According to r2SCAN+rVV10, CsNa2Sn2Cl7 (Imm2) has a ΔE(VB1–VB2) of 0.43 eV.
At the DFT-r2SCAN level, Ba2Sn2Ge (C2/m) shows a ⟨q_Bader⟩(Ba) of 1.18 e, a ⟨q_Bader⟩(Sn) of -0.80 e and a ⟨q_Bader⟩(Ge) of -0.76 e.
According to DFT-r2SCAN, Zr4CP2N (P-3m1) has a ħω_p (intraband, unscreened) of 3.67 eV, a smallest eigenvalue of the unscreened plasma frequency tensor of 2.31 eV, a position of the lowest plasmon resonance of 19.15 eV, a percentage of solar radiation absorbed by an opaque slab of 48 %, a visible transmittance T_vis at a film thickness of 10 nm of 27 % and a hyperbolic bandwidth of 0.06 eV.
Experiment gives Ti2O3 (hexagonal, R-3c) a density of 4.6 g/cm³ (theoretical density). At the r2SCAN+U level, Ti2O3 (Cm) shows an energy above the ground-state hull of 34 meV/atom and a density of 4.32 g/cm^3.
At the DFT-r2SCAN level, CaAgSn3 (Cmmm) shows a nearest-neighbour Ag–Sn distance of 2.62 Å and a nearest-neighbour Ca–Sn distance of 3.50 Å.
At the DFT-r2SCAN level, YScRh (P-62m) (remark: metallic, and in good metals electrons carry most of the heat) shows a bulk/shear modulus ratio of 6.06, a longitudinal sound velocity of 4.21 km/s, a v_t of 1.55 km/s, an average sound velocity of 1.76 km/s, a T_Debye of 187 K and a lower limit of lattice thermal conductivity of 0.52 W/(m·K).
According to r2SCAN shifted to the HSE06 gap, Ca2AgGaF8 (Cmmm) has a long-wavelength index of refraction of 1.47, a high-frequency dielectric constant of 2.16, a refractive index at a wavelength of 589 nm of 1.48, an optical birefringence (λ → ∞) of 0.025, an optical anisotropy Δn (589 nm) of 0.026 and an Abbe's number of 77.
According to r2SCAN shifted to the HSE06 gap, Ag3AuO2 (R-3m) has an ordinary-ray index of refraction at a wavelength of 589 nm of 2.67 and a refractive index n in the crystallographic c direction at λ = 589 nm of 2.70.
At the DFT-r2SCAN level, NbOsSb (F-43m) shows a modulus of rigidity (G) of 79.5 GPa, a modulus of elasticity of 210 GPa, a Poisson's ratio of 0.32, a density of 11.3 g/cm^3, an inverse volume compressibility of 196 GPa and a universal anisotropy index A^U of 0.00.
At the DFT-r2SCAN level, Cu4SBr3 (Pmn2_1) shows a plasma frequency of 1.70 eV, a square root of the mean-square Fermi velocity of 1.94 ×10⁵ m/s, a ρ_0λ product of 34.8 ×10⁻¹⁶ Ω m², a lowest Drude plasma frequency of 1.34 eV, a largest principal plasma frequency of 2.16 eV and a resistivity × MFP along the best axis of 22.1 ×10⁻¹⁶ Ω m².
At the r2SCAN+rVV10 level, C12H14CuN4O4 (Fdd2) shows a net magnetization of 0.00 Bohr magnetons per atom.
At the r2SCAN+U level, Rb3MoF7 (Cm) shows a V_zz(Mo) of -12.1 ×10²¹ V/m², a (V_xx − V_yy)/V_zz at the Mo site of 0.04, a modulus of the molybdenum nuclear quadrupole coupling e²Qq/h of 6.42 MHz and a highest zero-field quadrupole resonance frequency of the Mo nuclei of 1.93 MHz.